LiCuAl₂Se₄ (I4̄2m), neutral copper vacancy, periodic cell with 32 atoms
functional: RS-DDH
theoretical widest gap near the Fermi level: 2.310 eV
theoretical gap between filled and empty levels: 0.000 eV
largest spin moment on one atom: 0.172 μB